Simulation summary

We ran GGA-PBEsol on rhombohedral AuYO2 (space group No. 166) and found that its ΔHf is -2.30 eV atom⁻¹.
When SrScAgTe3 (space group Cmcm) is calculated with rVV10 (remark: doubtful: it includes the strain energy of another functional's geometry), the ΔHf is -1.03 eV atom⁻¹.
We ran PET-OMAD-S (machine-learned potential) on orthorhombic BaAg2SiSe2Te2 (space group No. 42) (+1% axial strain in the [001] direction) and found that its mean atomic volume is 28.2 Å³ per atom.
When α-NiMoO4 ((100) biaxial strain, ε = +1.6%) is calculated with v2-sregTM, the magnetic moment per atom is 0.33 μB/atom.
We ran GGA-PBEsol on cubic double perovskite Sr2WCdO6 and found that its ΔHf is -2.38 eV atom⁻¹.
We ran SCAN+rVV10 on rhombohedral ScBiS3 (space group No. 161) ((0001) biaxial strain, ε = -1%) and found that its computed direct gap Eg,dir is 1.824 eV.
We ran r²SCAN on triclinic LiBaYICl5 (space group No. 1) and found that its computed direct gap Eg,dir is 4.679 eV.
When monoclinic NbP2 (space group No. 12) is calculated with r²SCAN, the shortest P–X distance (X in the first shell) is 2.199 Å and the maximum distance from P to its first-shell neighbors is 2.897 Å.
When tetragonal Hf8Pt (space group No. 139) is calculated with r²SCAN, the a-axis length is 10.69 Å, the lattice parameter c is 3.298 Å, the ρ_calc is 14.29 g/cm^3 and the average nearest-neighbour interatomic distance is 2.955 Å.
We ran r²SCAN on Au2InGaTe4 (space group I-42m) (remark: without LO-TO splitting) and found that its top zone-centre optical mode is 198 1/cm.
We ran HSE on monoclinic Hg4Mg2SeTe5 (space group No. 8) and found that its computed direct gap Eg,dir is 0.731 eV.
We ran PET-OMat-S (machine-learned potential) on rhombohedral Mg2Pb3S3Se2 (space group No. 166) and found that its ΔHf is -0.82 eV atom⁻¹.
We ran HSE on Mg2Zn3S5 (space group Imm2) (-0.5% uniaxial strain along [010]) and found that its mean atomic volume is 20.9 Å³ per atom.
When orthorhombic Sc5Ga3N8 (space group No. 21) is calculated with r²SCAN (remark: doubtful), the conduction-band effective mass is 0.42 m_e.
We ran r²SCAN on monoclinic CsGdSeS (space group No. 10) and found that its magnetic moment per atom is 1.75 μB/atom.
When orthorhombic Ti2BN (space group No. 63) (+3% [010] uniaxial strain, lateral dimensions fixed) is calculated with r2SCAN-L, the N(E) within ~0.2 eV of EF is 0.392 states/eV per atom.
We ran PET-OMat-S (machine-learned potential) on tetragonal LuNiC2 (space group No. 129) and found that its mean atomic volume is 11.0 Å³ per atom.
We ran rVV10 on NbCoSe2 (space group P-4m2) (+1.2% biaxial strain in the (001) plane) and found that its a-axis length is 3.826 Å, its lattice parameter c is 5.976 Å, its ρ_calc is 5.879 g/cm^3, its average nearest-neighbour interatomic distance is 2.548 Å, its shortest Se–X distance (X in the first shell) is 2.548 Å and its maximum distance from Se to its first-shell neighbors is 2.548 Å.
We ran r²SCAN on a two-dimensional crystal of In3GaTe4 (uniaxial strain of +1.5% parallel to the shortest primitive vector) (remark: doubtful) and found that its ionization potential is 5.61 eV.
We ran MACE-MPA-0 (machine-learned potential) on CrPt6Al (space group P4/mmm) and found that its bulk modulus B0 is 233 GPa.
We ran r2SCAN+D3(BJ) on Xe (space group Im-3m) (at 1.5 GPa) and found that its mean atomic volume is 49.5 Å³ per atom.
When orthorhombic WNiGa (space group No. 65) is calculated with SevenNet-l3i5 (machine-learned potential) (remark: doubtful: it relaxed to a cell whose proportions differ from the given one's by over 8%), the mean atomic volume is 13.8 Å³ per atom.
When tetragonal RbAgC2 (space group No. 123) is calculated with HSE, the bulk modulus B0 is 27 GPa.
We ran r²SCAN on tetragonal LaMo2Si2C (space group No. 123) and found that its N(E) within ~0.2 eV of EF is 0.447 states/eV per atom.